DFT-r2SCAN run on cubic potassium hexabromopalladate(IV) finished: conduction-band effective mass = 0.42 mₑ
DFT-r2SCAN run on silicon disulfide (No. 115) finished: conduction-band effective mass = 0.45 mₑ
DFT-r2SCAN run on NaCuZrSe₃ (No. 62) finished: conduction-band effective mass = 0.98 mₑ
r2SCAN+rVV10 run on LiCuTeI₆ (No. 146) finished: conduction-band effective mass = 2.28 mₑ
DFT-r2SCAN run on RbBiO₂ (No. 15) finished: conduction-band effective mass = 0.87 mₑ
r2SCAN+rVV10 run on Th₂ZrN₃Br₃ (No. 59) finished: conduction-band effective mass = 0.45 mₑ
DFT-r2SCAN run on lead hafnate (No. 127) finished: conduction-band effective mass = 0.32 mₑ
r2SCAN+rVV10 run on Zn2P2Se6 (C2/m) finished: conduction-band effective mass = 0.21 mₑ
r2SCAN+rVV10 run on Na₂AuSb (No. 63) finished: conduction-band effective mass = 0.23 mₑ
r2SCAN+D4 run on CuTeSeCl (No. 14) finished: conduction-band effective mass = 1.06 mₑ
r2SCAN+rVV10 run on platinum disulfide (No. 186) finished: conduction-band effective mass = 0.35 mₑ
DFT-r2SCAN run on PbHgBr₄ (No. 12) finished: conduction-band effective mass = 0.56 mₑ
DFT-r2SCAN run on scheelite-type hafnium silicate (No. 88) finished: conduction-band effective mass = 5.34 mₑ
HSE06 with spin-orbit coupling where it matters run on indium(I) iodide (No. 194), carriers: electrons finished: conduction-band effective mass = 0.26 mₑ
DFT-r2SCAN run on monoclinic Cu₂SiS₃ finished: conduction-band effective mass = 0.30 mₑ
DFT-r2SCAN run on hafnium germanate (No. 88) finished: conduction-band effective mass = 0.91 mₑ